{"formula": "Ba2Zn4Ga3Ge", "sg": "P-4m2", "xc": "DFT (r2SCAN)", "states at the Fermi level [per eV per atom]": 0.45}
{"formula": "Sc4CP2", "sg": "Pbam", "xc": "DFT (r2SCAN)", "states at the Fermi level [per eV per atom]": 0.58}
{"formula": "YPdSi", "sg": "Imm2", "xc": "DFT (r2SCAN)", "states at the Fermi level [per eV per atom]": 0.35}
{"formula": "Mg2Ni3P", "sg": "R-3m", "xc": "DFT (r2SCAN)", "states at the Fermi level [per eV per atom]": 0.53}
{"formula": "TiFeNiSn", "sg": "F-43m", "xc": "DFT (r2SCAN)", "states at the Fermi level [per eV per atom]": 0.55}
{"formula": "MgRh3C", "sg": "Pm-3m", "xc": "DFT (r2SCAN)", "states at the Fermi level [per eV per atom]": 0.69}
{"formula": "ZrRh4Zn2In", "sg": "P4/mmm", "xc": "DFT (r2SCAN)", "states at the Fermi level [per eV per atom]": 0.20}
{"formula": "HfTi2Pd2", "sg": "I4/mmm", "xc": "DFT (r2SCAN)", "states at the Fermi level [per eV per atom]": 0.63}
{"formula": "NbVPt2", "sg": "P4/mmm", "xc": "DFT (r2SCAN)", "states at the Fermi level [per eV per atom]": 0.54}
{"formula": "CuMnBr5", "sg": "C2/c", "xc": "r2SCAN+U+rVV10", "states at the Fermi level [per eV per atom]": 0.33}
{"formula": "Hf3Mn4P4", "sg": "Immm", "xc": "DFT (r2SCAN)", "states at the Fermi level [per eV per atom]": 0.55}
{"formula": "NiRh2Ir", "sg": "I4/mmm", "xc": "DFT (r2SCAN)", "states at the Fermi level [per eV per atom]": 1.03}
{"formula": "Pb2As2Po5", "sg": "P-3m1", "xc": "r2SCAN+rVV10", "states at the Fermi level [per eV per atom]": 0.005}
{"formula": "TiCo6P4", "sg": "P-6m2", "xc": "DFT (r2SCAN)", "states at the Fermi level [per eV per atom]": 0.32}
{"formula": "Ba5Ag2Au", "sg": "C2/c", "xc": "DFT (r2SCAN)", "states at the Fermi level [per eV per atom]": 0.87}
{"formula": "Ca2Ru2Si2C", "sg": "C2/m", "xc": "DFT (r2SCAN)", "states at the Fermi level [per eV per atom]": 0.35}